Simulation summary

Within HSE06 hybrid DFT, Sc2Ni2GaSi (space group C2/m) is found to have a theoretical band gap of 0.00 eV.
NiTa8 (space group I4/mmm, #139) was studied in SevenNet-l3i5 (machine-learned potential), where its bulk modulus equals 218 GPa.
Ga3Ir2Ba (space group Cmcm, #63) was studied in DFT (PBEsol), where its density of states within about 0.4 eV of the Fermi level equals 0.433 states/eV per atom.
The Nb_{La} defect in La2MgGeO6 (space group R-3, #148) (sublattice concentration 1/8) was studied in OFR2, where its net spin moment of the cell equals 2 μB and its largest spin moment on one atom equals 1.448 μB.